{"formula": "monoclinic hafnium dioxide", "case": "S-C pair (S_O–C_O), charge +1, at a 3-fold site of O, C1 symmetry, atom: the defect's C, with 1 S, 3 Hf and 2 O as neighbours", "xc": "r²SCAN", "Einstein wavenumber ν̃_E in the stiffest direction with the remaining atoms held fixed [cm-1]": 767, "Einstein-oscillator wavenumber ν̃_E for one atom vibrating along its second-stiffest axis in an otherwise rigid lattice [cm-1]": 626, "ν̃_E (softest axis, all other atoms fixed) [cm-1]": 388}
{"formula": "quartz (silicon dioxide)", "sg": "#154", "case": "P-Mg pair (P_Si–Mg_Si), charge -1, C1 symmetry, atom: the defect's P, with 4 O as neighbours", "xc": "r²SCAN", "Einstein wavenumber ν̃_E in the stiffest direction with the remaining atoms held fixed [cm-1]": 875, "Einstein-oscillator wavenumber ν̃_E for one atom vibrating along its second-stiffest axis in an otherwise rigid lattice [cm-1]": 707, "ν̃_E (softest axis, all other atoms fixed) [cm-1]": 700}